DFT results

According to HISS, a single oxygen vacancy flanked by 2 N that substitute for 2 O, near the interface of amorphous Al2O3 on amorphous SiO2 (within non-crystalline Al2O3, 1.2 Å from interface no. 1) (remark: one site in one model; the glass itself may hold the carrier; includes a wider rearrangement of the stack; an unsure charge correction; the same calculation in HSE06 missed its lab check) has a -2/-4 CTL referenced to the VBM of amorphous Al2O3 of 5.71 eV.